Simulation summary

TiMoGe₄ (P2/c, monoclinic), fixed TiMoSi₄ cell by r²SCAN => theoretical band gap 0.00 eV
NaLaZn₂Cd₂P₄ (Pm, monoclinic) by HSE06@PBE => theoretical band gap 1.33 eV
CaMgF₄ (Cmc2₁, orthorhombic), at 16 GPa by GGA-PBE => lattice constant a 3.754 Å, lattice constant b 13.53 Å, lattice constant c 5.146 Å, density 3.567 g/cm³, mean distance to the nearest neighbour 1.949 Å, shortest distance from Mg to its first shell of neighbours 1.876 Å
NiMgTi₂O₆ (R3, rhombohedral) by rigid-ion Morse (force field) (remark: without LO-TO splitting) => highest zone-center phonon 799 cm-1
SnPtS₂Se₂, nanosheet by RPBE (remark: doubtful) => ionization potential 5.81 eV
CaSrZr₂O₆ (P4/mmm, tetragonal) by GGA-PBE => volume 14.3 Å³/atom
PbSnO2 (P4/nmm), -1.6% biaxial strain in the (001) plane by LDA => theoretical smallest direct gap 1.575 eV
tantala (Pmmn, orthorhombic) by GGA-PBE => density 7.412 g/cm³, mean distance to the nearest neighbour 1.930 Å, lattice constant a 3.870 Å, lattice constant b 13.13 Å, lattice constant c 3.898 Å, shortest distance from Ta to another atom 1.897 Å [observed: Ta2O5 (phase not stated): density 8.02 g/cm³]
perovskite barium zirconium sulfide (Pnma, orthorhombic) by rVV10 (remark: doubtful: it includes the strain energy of another functional's geometry) => formation energy -2.03 eV/atom
Y₂AuP₃ (P6̄m2, hexagonal) by GGA-PBEsol (remark: doubtful) => density of states within about 0.2 eV of the Fermi level 0.403 states/eV per atom
Ti₂CO₂ (I4̄m2, tetragonal), +2.4% equibiaxial strain in (110), other strain components zero by PBE+D3(BJ) => mean distance to the nearest neighbour 1.889 Å, shortest distance from Ti to its first shell of neighbours 1.849 Å, longest distance from Ti to its first shell of neighbours 2.051 Å
CoTiO₂Br₂, nanosheet, uniaxially strained in-plane by +2%, normal to a shortest lattice vector, remaining dimensions unchanged by GGA-PBEsol => magnetic moment 0.49 μB/atom